Crystal  Symmetry  System  Method  Remark  Result
LiBi (110)  P4/mmm  thickness t = 9.4 Å  WC  doubtful  density of states within about 0.2 eV of the Fermi level 0.459 states/eV per atom
platinum  -  (001) film, roughly 10 Å in thickness, outermost Pt sites occupied by Ni  GGA-PBE  -  density of states within about 0.2 eV of the Fermi level 1.504 states/eV per atom; spin polarisation near the Fermi level -52.88 %; largest spin moment on one atom 0.910 μB
PtCoOSe (11-20)  R3m  thickness t = 4.6 Å  GGA-PBE  -  density of states within about 0.2 eV of the Fermi level 0.997 states/eV per atom
Co2CuAl (001)  C2/c  thickness t = 6.2 Å  GGA-PBEsol  -  density of states within about 0.2 eV of the Fermi level 1.035 states/eV per atom; spin polarisation near the Fermi level -56.79 %; largest spin moment on one atom 1.418 μB
ZrTiN2 (001)  Pmmn  thickness t = 12.4 Å  GGA-PBEsol  -  density of states within about 0.2 eV of the Fermi level 0.491 states/eV per atom
TiTa  Cmmm  (010) surface, 13.7 Å film  optB88-vdW  -  density of states within about 0.2 eV of the Fermi level 1.740 states/eV per atom
TiGeSi (001)  C2/c  thickness t = 8.6 Å  vdW-DF2  -  density of states within about 0.2 eV of the Fermi level 0.802 states/eV per atom
NbMn  -  (010) film, thickness ≈ 11 Å, indexed as {110} in the underlying cubic cell, Cr substituted for the outermost Mn  GGA-PBEsol  -  density of states within about 0.2 eV of the Fermi level 1.091 states/eV per atom; spin polarisation near the Fermi level 13.29 %; largest spin moment on one atom 1.458 μB
WAl2 (100)  Cmmm  thickness t = 7.3 Å  DFT-LDA  -  density of states within about 0.2 eV of the Fermi level 0.773 states/eV per atom
dipalladium silicide  P-62m  -  GGA-PBE  -  density of states within about 0.2 eV of the Fermi level 0.215 states/eV per atom
Hf2TiC3 (10-10)  P-3m1  thickness t = 5.5 Å  GGA-PBE  -  density of states within about 0.2 eV of the Fermi level 0.499 states/eV per atom
ZrPtSi2 (100)  Pmn2_1  thickness t = 8.1 Å  GGA-PBEsol  -  density of states within about 0.2 eV of the Fermi level 0.381 states/eV per atom
InSbTe3  R3m  sheet, 2L  DFT-LDA  doubtful  density of states within about 0.2 eV of the Fermi level 0.121 states/eV per atom
CrCoCu (110)  Imm2  thickness t = 10.1 Å  DFT-LDA  doubtful  density of states within about 0.2 eV of the Fermi level 1.044 states/eV per atom
2H-niobium(IV) sulfide  -  sheet, 5L  PBE+D3(BJ)  -  density of states within about 0.2 eV of the Fermi level 0.855 states/eV per atom
RuNbO4 (100)  Cmmm  thickness t = 9.7 Å  optB88-vdW  -  density of states within about 0.2 eV of the Fermi level 0.793 states/eV per atom
Li2RhGa  F-43m  (110) surface, 8.4 Å film  GGA-PBE  -  density of states within about 0.2 eV of the Fermi level 0.430 states/eV per atom
half-Heusler LiInSn (110)  F-43m  thickness t = 9.4 Å  GGA-PBE  doubtful  density of states within about 0.2 eV of the Fermi level 0.069 states/eV per atom
α-elemental gallium (010)  -  thickness t = 11.5 Å  DFT-LDA  -  density of states within about 0.2 eV of the Fermi level 0.558 states/eV per atom
MoSiC2 (11-20)  P6_3mc  thickness t = 6.1 Å  r2SCAN meta-GGA  -  density of states within about 0.2 eV of the Fermi level 0.303 states/eV per atom
PdNiAl3 (11-20)  P3m1  thickness t = 6.1 Å  DFT-LDA  -  density of states within about 0.2 eV of the Fermi level 0.437 states/eV per atom
KFe2As2 (101)  I4/mmm  thickness t = 3.6 Å  DFT-LDA  -  density of states within about 0.2 eV of the Fermi level 0.738 states/eV per atom; spin polarisation near the Fermi level -67.13 %; largest spin moment on one atom 2.028 μB
hcp Ni  P63/mmc  (0001) surface, 4.1 Å film  GGA-PBEsol  -  density of states within about 0.2 eV of the Fermi level 1.985 states/eV per atom; spin polarisation near the Fermi level -81.15 %; largest spin moment on one atom 0.707 μB
211 MAX phase Zr2CAl (10-10)  -  thickness t = 8.5 Å  r2SCAN meta-GGA  -  density of states within about 0.2 eV of the Fermi level 0.560 states/eV per atom